Within RPBE//rev-vdW-DF2, HCl on Al/Rh-terminated RhAl(110) with 8.9 preadsorbed O atoms/nm² (lateral cell area: 1.01 nm²) (remark: the same calculation in rev-vdW-DF2 missed its lab check on clean surfaces; the surface itself rearranges; an adsorbed state may be short-lived; only a state on top of the layer, and a chemisorbed one may have been missed; may include a further rebuilding of the surface) is found to have a chemisorption or physisorption energy (negative if bound) of 0.04 eV.

Within RPBE//r2SCAN+rVV10, the reaction O-H* + WF6 → O-WF5* + HF (first ligand exchange) on hydroxylated bixbyite In2O3(111), with 3.4 bridging OH per nm² (1.78 nm² cell) (remark: not checked against measurements) is found to have an energy of reaction from isolated reactants to isolated products, at the best site identified of -0.53 eV.

the reaction Sc(MeCp)3(g) + SiHCl3(g) → ScSi(s) + 3 cyclo[C(CH2)CHCHCHCH](g) + 1/2 H2(g) + 3 HCl(g) was studied in rev-vdW-DF2 (remark: this method missed its lab check, putting depositions too far uphill), where its electronic energy change of the reaction, ΔE equals 7.80 eV, its ΔG at 200 °C with each gas at 1 bar equals 4.20 eV, its ΔG at 300 °C with each gas at 1 bar equals 3.55 eV and its ΔG at 400 °C with each gas at 1 bar equals 2.91 eV.

silica in P4_2/mnm (rutile type, tensile loading in the [110] direction, transverse and shear stresses relaxed) was studied in RPBE (remark: the same calculation in r2SCAN missed its lab check; in r2SCAN an instability sets in before the peak), where its theoretical tensile strength, taken at the first true-stress peak equals 24.8 GPa.

A Ga atom (neighbours O at 1.85, 1.88 and 1.90 Å; H at 2.07 Å; nearest metal Ga at 2.92 Å; 1.83 Å from the defect) with the most spin in its sphere at an O vacancy holding one H (charge 0; as H on metal; the missing O was bonded to 2 Ga and 1 Zn; nearest metals Ga at 1.8 Å, Ga at 1.9 Å, Zn at 2.1 Å, Zn at 3.5 Å and In at 3.7 Å) in amorphous phase of In-Ga-Zn-O with 1:4:1 cation stoichiometry was studied in HSE06 on r2SCAN geometries (remark: a learned potential made the glass; it may ionize in a larger cell; this form is never the stable one in HSE06), where its l = 0 component of the spin population in the atom's PAW augmentation sphere equals 0.145 electrons, its p-orbital spin population in the atom's PAW sphere equals 0.104 electrons and its d-orbital spin population in the atom's PAW sphere equals 0.005 electrons.

Within RPBE//rev-vdW-DF2, the reaction Ni(PF3)4* → Ni(PF3)3* + PF3* on the Ni/Si termination of NiSi(111) precovered by Cl at 5.2 per nm² (lateral cell area: 1.54 nm²) (remark: the barrier may be too high, as the path starts above the reactants' lowest state; the layer rearranges into a higher form than its reference, and a lower one may exist; the search may have missed a lower arrangement of the layer; the reactant is unbound in this method, so this means little) is found to have an energy barrier for the surface reaction from the adsorbed initial state of 1.64 eV.

Within r2SCAN meta-GGA, an In atom (neighbours O at 2.08, 2.13, 2.13, 2.14 and 2.26 Å; nearest metal Zn at 3.15 Å; 5.05 Å from the defect) at an O vacancy holding one H (charge 0; as H on metal; the missing O was bonded to 2 In and 1 Zn; nearest metals In at 1.9 Å, Zn at 2.0 Å, In at 2.5 Å, Ga at 3.3 Å and In at 3.5 Å) in amorphous In-Ga-Zn oxide (In:Ga:Zn = 3:1:1) (remark: not checked against measurements; a learned potential made the glass; it may ionize in a larger cell; this method's Ga and In couplings were 30 to 70% too small in two measured radicals; the isotropic part lacks core polarization; this form is never the stable one in HSE06) is found to have an isotropic hyperfine interaction with the indium-115 nucleus of 106 MHz, a weakest principal hyperfine coupling to the indium-115 nucleus of 105 MHz, a second-strongest principal hyperfine coupling to the indium-115 nucleus of 105 MHz and a largest-magnitude principal value of the ¹¹⁵In hyperfine tensor of 108 MHz.

Within r2SCAN meta-GGA, N on O's site with added H near the interface of amorphous HfO2 on amorphous In2O3 (2.3 Å into the amorphous In2O3 from interface 1) (remark: one site in one model; a metastable level in HSE06; the glass itself may hold the carrier; the passivant doesn't stay bonded at the defect; its depth differs with its charge; the same calculation in HSE06 missed its lab check) is found to have a +1/0 CTL referenced to the VBM of amorphous In2O3 of 0.80 eV.

An S atom (bonded to H and C, and to Ta of the surface) of intact adsorbed EtSH on amorphous Ta2O5 surface at a coverage of 4.7 OH per nm² (coverage 0.79 × 10¹⁴ cm⁻²) was studied in r2SCAN+rVV10 (remark: one small patch, and a learned potential made the glass; the surface is metastable, as it has a lower form), where its bond distance R(S–H) equals 1.34 Å, its bond distance R(S–C) equals 1.83 Å, its adsorbate–substrate bond distance d(S–Ta) equals 2.86 Å and its height h above the top non-H atom of the adsorbate-free slab equals -1.3 Å.

An O atom (bonded to 1 In and 3 Zn; 2.56 Å from the defect) at an O vacancy with one H 2.8 Å away (charge -1; as H on metal; the missing O was bonded to 2 In and 1 Zn; the metals nearest to the vacant site are In at 1.8 Å, Zn at 1.9 Å, In at 2.5 Å, Zn at 2.7 Å and In at 3.6 Å) in amorphous In-Zn oxide (In:Zn = 5:1) was studied in r2SCAN meta-GGA (remark: not checked against measurements; a learned potential made the glass; it may ionize in a larger cell; metals trap two of the electrons, and in HSE06 such forms are almost never as stable as charge +1; without the cell's charged background, about 0.2 eV higher per unit of positive charge; with the core hole its sign may differ), where its initial-state O 1s core-level binding energy shift relative to the O average in the defect-free film equals 0.19 eV and its O 1s binding energy shift without final-state effects, relative to the same atom in the absence of the defect equals -0.05 eV.

MgZnO2 (Pmc21) with Si on 12.5% of the Mg sites (2.6×10²¹ cm⁻³) (ordered alloy, periodic array of neutral dopants, at the undoped r2SCAN lattice, no spin-orbit coupling) was studied in HSE06 on r2SCAN geometries (remark: this method missed its lab check), where its a-axis optical mass m*_opt (undoped host, rigid bands, same electron concentration) equals 0.700 m₀, its m_opt,b of the pristine host under rigid-band electron doping to the same carrier concentration equals 0.746 m₀ and its c-axis electron conductivity mass of the pristine host under equivalent rigid-band n-type doping equals 0.678 m₀.

Within ωB97M-V//ωB97X-D3(BJ), the gas-phase protolysis Cu(iPr-amd) + HCOOH → Cu(HCOO) + HiPr-amd (HiPr-amd: N,N'-diisopropylacetamidine, iPr-amd: N,N'-diisopropylacetamidinate) (remark: this method missed its lab check on transition metals' reaction enthalpies) is found to have a reaction Gibbs energy Δ_rG at 400 °C and 1 bar of -38.6 kJ/mol.

Within LAK on r2SCAN geometries, AlSb (F-43m) with Si on 1.56% of the Al sites (2.7×10²⁰ cm⁻³) (periodic array of neutral dopants, at the undoped r2SCAN+rVV10 lattice, no spin-orbit coupling) (remark: not checked against measurements) is found to have a L-valley energy relative to the conduction band minimum in the undoped host of 0.216 eV and a Γ-valley energy relative to the conduction band minimum in the undoped host of 0.706 eV.

Within RPBE, N diffusion along the coincidence interface between Ru (0001) and the Ti-terminated (111) face of TiN (surface cell ratio 16:13, misorientation 13.9°, ε1 = 0.3% and ε2 = 0.3% in TiN) (remark: the same calculation in r2SCAN missed its lab check; an idealized interface) is found to have a segregation energy relative to the most stable site in bulk Ru (negative = favourable) of -2.78 eV.

Within r2SCAN+rVV10, the ligand transfer O* + PF5 → O-PF4* + F*, which hands F to a top Mg atom (originally bonded to 5 O) on adsorbate-free MgO(100) (A = 1.41 nm² per surface cell) (remark: the saddle covers only part of the step; the saddle may be that of another motion) is found to have a r(F-Mg) at the TS, bond formed of 2.03 Å, a r(P-O) at the TS, bond formed of 1.52 Å, a r(P-F) at the TS, bond broken of 4.02 Å and a lower bound on the imaginary frequency of the transition state of 127 1/cm.

Within r2SCAN+rVV10, a substrate-free ZrO2 film with a thickness of 4 cation layers, cut parallel to the (011) plane of the polar Pca21 crystal (c-axis polarization, 38 Å² cell, 3 H2O added to each surface, 1 H⁺ relocated from the positively poled to the negatively poled surface) (remark: not checked against measurements) is found to have a bulk-referenced out-of-plane strain between cation planes 1 and 2 (labeled from the face with positive bound polarization charge) of -8.3 % and a bulk-referenced out-of-plane strain between cation planes 2 and 3 (labeled from the face with positive bound polarization charge) of 2.9 %.

An O atom (bonded to 4 In; 3.89 Å from the defect) at an O vacancy with one H 3.2 Å away (charge -1; as H on metal; the missing O was bonded to 4 In; the metals nearest to the vacant site are In at 1.8 Å, In at 1.8 Å, In at 2.4 Å, In at 3.8 Å and In at 3.8 Å) in amorphous In-Ga-O with In:Ga = 3:1 was studied in r2SCAN meta-GGA (remark: not checked against measurements; a learned potential made the glass; metals trap two of the electrons, and in HSE06 such forms are almost never as stable as charge +1; without the cell's charged background, about 0.2 eV higher per unit of positive charge; with the core hole its sign may differ), where its initial-state O 1s core-level binding energy shift relative to the O average in the defect-free film equals -0.09 eV and its O 1s binding energy shift without final-state effects, relative to the same atom in the absence of the defect equals -0.31 eV.

Within LAK ΔSCF on r2SCAN geometries, an O atom (of a hydroxyl; neighbours Ga at 1.88 Å (which has 4 O), In at 2.11 Å (4 O); H at 1.005 Å; 1.0 Å from the defect) at interstitial H (charge +1; as a hydroxyl; nearest metals Ga at 2.4 Å, Ga at 2.5 Å, In at 2.6 Å, Ga at 2.7 Å and In at 3.0 Å) in amorphous phase of In-Ga-Zn-O with 1:2:1 cation stoichiometry (remark: a learned potential made the glass; without the cell's charged background, about 0.2 eV higher per unit of positive charge) is found to have an O 1s XPS binding energy shift vs. the mean over O atoms in the defect-free film of 1.66 eV.

Cl at an interstitial site in titanium aluminum nitride TiAlN2 in I4_1/amd (Cl replaces N and the displaced N goes off-lattice (lowest-energy site), neighbours 3 Al/3 Ti/5 N) was studied in r2SCAN meta-GGA, where its closest Cl-Al contact equals 2.26 Å, its closest Cl-Ti contact equals 2.31 Å, its closest Cl-N contact equals 2.79 Å and its distance from Cl to the nearest ideal N lattice site (vacant) equals 0.08 Å.

Within harmonic transition-state theory on rev-vdW-DF2, NH3* + F* → NH2* + HF* on Ir(100) (remark: this method missed its lab check on barriers) is found to have a log10 k_b (s⁻¹ per site, unit coverages) at 300 °C of 4.8.

A Ga atom (bonded to 5 O; 3.61 Å from the defect) at interstitial H (charge -1; as a hydroxyl; nearest metals Ga at 2.4 Å, In at 2.7 Å, In at 2.8 Å, Ga at 2.8 Å and In at 3.0 Å) in amorphous In-Ga-O with In:Ga = 2:1 was studied in r2SCAN meta-GGA (remark: not checked against measurements; a learned potential made the glass; it may ionize in a larger cell; metals trap two of the electrons, and in HSE06 such forms are almost never as stable as charge +1; without the cell's charged background, about 0.2 eV higher per unit of positive charge; with the core hole its sign may differ), where its initial-state Ga 1s core-level binding energy shift relative to the Ga average in the defect-free film equals -0.39 eV and its Ga 1s binding energy shift without final-state effects, relative to the same atom in the absence of the defect equals -0.07 eV.

substitutional Zr at a site 2.2 Å below the Ta(110) surface was studied in rev-vdW-DF2, where its height h of Zr above the top atoms of the bare surface equals -2.22 Å, its Zr displacement from the ideal lattice site equals 0.02 Å, its Zr–Ta NN distance equals 2.85 Å, its Bader charge of the zirconium atom equals 0.85 e and its largest host-lattice atomic displacement u_max equals 0.09 Å.

a 5-atom Ru cluster on bare monoclinic WO3(001) (unreacted with the surface) was studied in DFT (PBEsol) (remark: the same calculation in r2SCAN+rVV10 missed its lab check; an atom lies within the surface; the flat form isn't level), where its heaped or upright minus flat-lying energy difference equals -0.87 eV.

Within HSE06 on r2SCAN geometries, the metal atom (of those within 4 Å) whose 1s level changes most at an O vacancy (charge +2) in amorphous In-Zn-O with In:Zn = 1:2 (remark: such values missed their lab check; a learned potential made the glass; some sites include a lasting rearrangement of the glass) is found to have an arithmetic mean of the unsigned ⁶⁷Zn quadrupole couplings C_Q (eQV_zz/h) at 22 such zinc sites of 45.6 MHz, a lower end of the range of ⁶⁷Zn C_Q magnitudes across 22 sites occupied by zinc of 12.1 MHz, a max abs(C_Q) of ⁶⁷Zn over 22 sites where the atom is Zn of 56.2 MHz, a ⁶⁷Zn NQCC (C_Q) magnitude scatter (1σ, N = 22 Zn sites) of 12.5 MHz, a mean abs(C_Q) of ⁶⁷Zn over 15 sites coordinated by 3 O of 51.9 MHz and a mean abs(C_Q) of ⁶⁷Zn over 7 sites coordinated by 4 O of 32.0 MHz.